First-principles data

Sr2OBrI in C2/m, No. 12 was studied in r2SCAN, where its average volume per atom equals 33.3 Å^3/atom.